Computed values

formula	space group	system	functional	remark	result
MgO (magnesium oxide)	-	zinc diffusing interstitially, path: the lowest for long-range travel, charge +2	DFT-r2SCAN	not checked against measurements	lowest eigenvalue of the saddle-point elastic dipole tensor relative to the orientation-averaged ground state (positive for lattice expansion) -15.6 eV; second-largest eigenvalue of the migration dipole tensor P_sad − ⟨P_gs⟩, ground state averaged over its orientations, positive sign for dilation 6.1 eV; largest principal value of the saddle-point elastic dipole tensor relative to the orientationally averaged ground-state dipole tensor (positive for lattice expansion) 11.3 eV
gas-phase ion-pair dissociation e⁻ + CF₂ClCF₂Cl → CF₂ClCF₂⁺ + Cl⁻ + e⁻	-	parent molecule: 1,2-dichlorotetrafluoroethane	ωB97M-V//ωB97X-D3(BJ)	not checked against measurements	thermochemical threshold at 0 K 8.88 eV
α-cristobalite SiO₂(101) with a surface Si-H density of 4.9 nm⁻²	-	reaction Si-H* + SiMe3(NMe2) → Si-SiMe3* + HNMe2 (SiMe3(NMe2) = (dimethylamino)trimethylsilane), simulation cell cross-section 1.63 nm²	r2SCAN+rVV10	this method missed its lab check on barriers	activation energy from the adsorbed state 1.93 eV; transition-state energy relative to the separated reactants 1.50 eV
gaseous As(SH)3	-	name: tris(sulfanyl)arsine	ωB97M-V without VV10//ωB97X-D3(BJ)	-	electric dipole moment 2.21 D
perovskite BaTiO3 with 1 Sc for Ti and 1 Ta for Ti in 8 formula units	-	lowest arrangement found, stress-free, space group Cm	DFT-PBEsol	not checked against measurements	lowest optical phonon frequency ω(Γ) for the 40-atom cell with no LO-TO correction 93 cm-1; highest long-wavelength optical phonon frequency (40-atom cell, no longitudinal-transverse splitting) 812 cm-1
bare bixbyite In2O3(111)	-	ligand transfer O* + TiF4 → O-TiF3* + F*, which hands F to a top In atom (originally bonded to 5 O), 1.78 nm² cell	transition-state theory on RPBE//r2SCAN+rVV10	not checked against measurements; a higher saddle may lie on the way; the ligand ends on another atom	log10(k/s⁻¹) from the adsorbed state at 150 °C 11.8
I atom adsorbed on the Si-terminated TaSi₂(101̄2) surface	-	-	RPBE//rev-vdW-DF2	the same calculation in rev-vdW-DF2 missed its lab check on binding energies; the surface itself rearranges	harmonic-oscillator adsorption free energy at 10 Pa, 200 °C -1.01 eV; harmonic-oscillator adsorption free energy at 10 Pa, 300 °C -0.80 eV; harmonic-oscillator adsorption free energy at 10 Pa, 400 °C -0.59 eV
Pt	Fm-3m	Ga on Pt's site at the intrinsic stacking fault on (111)	RPBE on r2SCAN geometries	not checked against measurements	ΔE_seg (site adjacent to the fault plane, nearest position, negative = segregation favored) -0.020 eV; minimum segregation energy among sites near the fault, negative if attractive -0.034 eV
Si0.5Ge0.5(100)-(2×1), with one F on each dimer atom	-	etch step (*Ge)SiF3 + H(g) → *Ge• + SiHF3(g) (H• breaking the last Si-Ge back bond, from the Si side; once the site has reacted with 2 F2), at a site where one Si atom starts bonded to F at 1.56, F at 1.59, F at 1.59, Ge at 2.36 Å, 1.22 nm² cell	HSE06-D3(BJ)//r2SCAN+rVV10	not checked against measurements; one random arrangement of the alloy	adsorption energy E_ads prior to reaction, with negative values for exothermic adsorption -0.03 eV; energy of reaction between the separated reactants and the separated products -1.59 eV
Ru(0001) slab with an ordered (2×2) overlayer of O adatoms in threefold hcp positions (¼ monolayer)	-	C atom (bonded to 3 H and Si; one of 3 alike) of intact adsorbed SiMe3F, 0.99 nm⁻² coverage	r2SCAN ΔSCF on r2SCAN+rVV10 geometries	its lab check passed, but had no case like this; the hole is probably overscreened in this small cell	BE(C 1s) relative to the Fermi edge with single-line experimental calibration 284.36 eV
fcc Cu(110) surface with one Si adatom per surface cell	-	surface area per cell: 108 Å²	LAK + Boltzmann transport	the same calculation in r2SCAN missed its lab check	1 − p, with p the Fuchs specularity parameter (0 for specular reflection) 0.454; dρ/d(1/t) per surface in the thick-film limit, averaged over transport directions 5.98 μΩ cm nm; excess resistivity × film thickness per surface, thick-film limit, for current flow along [11̄0] 5.25 μΩ cm nm; excess resistivity × film thickness per surface, thick-film limit, for current flow along [001] 6.73 μΩ cm nm; non-specular (diffuse) scattering cross section per defect 37.3 Å²; increase in ρt over the clean surface, normalized to 1 defect per nm² 4.91 μΩ cm nm
aqueous cleavage of the Ti-N bond of Ti(OH)3-NHTi(OH)3 (a cluster model of the oxidised surface of a nitride of Ti) by HF2⁻ with NH4⁺	-	1 M pre-complexed etchant, +3 explicit H2O, new metal-ligand bond forms first	ωB97M-V/SMD//B3LYP-D4	this method missed its lab check; includes the metal's uptake of water; the metal may hold too few waters; forms with a further bridge, which can be much lower, were left out	electronic energy of the entrance-channel complex relative to the separated-reactant asymptote -88.9 kJ/mol; electronic energy ΔE of transition state 1 (hydrogen transfer and Ti–F bond formation) referenced to the free reactants -65.5 kJ/mol; ΔE_elec of Int1 (incoming non-aqua ligand coordinated to the metal, bond not yet cleaved) relative to infinitely separated reactants -144.0 kJ/mol; ΔE‡_elec (separated reactants → TS2, Ti–F bond formation) -108.2 kJ/mol; ΔE_elec (separated reactants → Int2, bond intact, new metal-bound group other than H2O) -166.4 kJ/mol; E_elec(TS3, Ti–N cleavage) − ΣE_elec(isolated reactants) -121.0 kJ/mol